First-principles data

When the band of the symmetric C-H stretch of CH3 bonded to C (one mode per cell) at the reacting site before the step O-Ru(EtCp)* + N2H4 → O-Ru(NHNH2)* + EtCpH (earlier: Ru(EtCp)(dmpd) binds at O-H and loses dmpd as Hdmpd; dmpd = 2,4-dimethylpentadienyl) on α-cristobalite SiO2(101) with 4.9 single silanols per nm² (1.6 nm² cell) is calculated with PBEsol (remark: not checked against measurements; another conformer than in r2SCAN+rVV10), the IR intensity per cell with the field normal to the surface is 0.0 km/mol.